Calculated properties

Calculations on CsCl-type rhodium aluminide with MACE-MPA-0 (machine-learned potential) yield a bulk modulus of 204 GPa.